1. monoclinic In4SeS in Pm: PET-MAD-S 1.6 (machine-learned potential) excess enthalpy over a mechanical mixture of Cmcm In2Se and Cmcm In2S 4.924 meV atom⁻¹